Computed values

Nb3Al in Pm-3n, free-standing 0.64 nm thick (111) film, 9 atomic layers, both faces Al-terminated, 300 K, current along [1-21] by DFT (r2SCAN) (remark: not checked against measurements) → ballistic-limit G/W 3.39 G₀/nm, ballistic electrical conductance divided by cross-section area 0.412 ×10¹⁵ S/m², ballistic conductance per area normalized to the bulk value 0.407, bulk-normalized conductivity (CRTA, same τ as bulk) 0.340